DFT results

PBEsol+SOC gives TaRuCoGa intermetallic [No. 216] (under biaxial strain of +2% in the (111) plane, other dimensions fixed) a net magnetic moment of 0.25 μB per atom.